DFT results

KSb3O4Br2 in Amm2 by r2SCAN, static, by perturbation theory -> zero-frequency NLO coefficient d for co-polarized fields, maximized over direction 16.37 pm/V, static powder SHG coefficient 13.19 pm/V